DFT results

When cubic Ca2BrF3 in #224 is calculated with PET-MAD-S 1.6 (machine-learned potential), the highest zone-centre vibration of the computed cell is 383.2 cm⁻¹.
We ran MEAM (force field) on Fe2CoNi in F222 and found that its highest zone-centre vibration of the computed cell is 298.7 cm⁻¹.
When Cu2Al2Te3Se in C2 is calculated with DFT-HSE06, the highest zone-centre vibration of the computed cell is 343.6 cm⁻¹.
We ran DFT-r2SCAN on cubic Ca2SiGeO6 in #225 and found that its highest zone-centre vibration of the computed cell is 918.6 cm⁻¹.
When monoclinic Si2GeC in #8 is calculated with PET-OMat-S (machine-learned potential), the highest zone-centre vibration of the computed cell is 739.2 cm⁻¹ and the energy of mixing from SiC and SiGe in the P63mc structure is 245.6 meV/atom.
We ran DFT-r2SCAN on monoclinic CoCu3 in #12 (remark: doubtful) and found that its highest zone-centre vibration of the computed cell is 271.9 cm⁻¹.
We ran PET-OMat-S (machine-learned potential) on delafossite CuAlO2 in R-3m and found that its highest zone-centre vibration of the computed cell is 727.9 cm⁻¹.
Experimentally, NiAl (Pm-3m) has a Poisson's ratio of 0.31 (CsCl type (B2)). When B2 nickel monoaluminide in #221 is calculated with DFT-r2SCAN, the highest zone-centre vibration of the computed cell is 366.0 cm⁻¹, the Poisson's ratio (Hill average) is 0.291, the longitudinal speed of sound in a polycrystal is 6.943 km/s, the transverse speed of sound in a polycrystal is 3.768 km/s and the elastic Debye temperature is 551.2 K.
We ran r2SCAN+D3(BJ) on monoclinic RbKCaSnO4 in #10 and found that its highest zone-centre vibration of the computed cell is 539.3 cm⁻¹ and its energy of mixing from K2CaSnO4 and Rb2CaSnO4 in the P2/m structure is -13.56 meV/atom.
We ran DFT-r2SCAN on monoclinic Cd3Sc3As3SeS2 in #8 and found that its highest zone-centre vibration of the computed cell is 330.2 cm⁻¹ and its energy of mixing from CdScAsS and CdScAsSe in the R3m structure is -0.075 meV/atom.
We ran PET-MAD-S 1.6 (machine-learned potential) on monoclinic InGaAl2N3As in #6 and found that its highest zone-centre vibration of the computed cell is 605.7 cm⁻¹ and its energy of mixing from Ga2Al2N3As and In2Al2N3As in the Pm structure is 47.43 meV/atom.
When CdZn3Se2STe in Cm is calculated with DFT-r2SCAN, the highest zone-centre vibration of the computed cell is 280.6 cm⁻¹ and the energy of mixing from CdZn3S3Te and CdZn3Se3Te in the Cm structure is 2.130 meV/atom.